Computed values

1. Si2(CN2)N2 (space group #41), v_Si defect, μi fixed by the host's decomposition phases: r2SCAN with HSE06 band edges formation energy with Fermi level in mid gap 6.22 eV
2. 2H-tungsten disulphide (space group #194), (Mo_W–v_W) defect complex: HSE06 net spin moment (charge 0) 0 μB, net spin moment (charge -1) 1 μB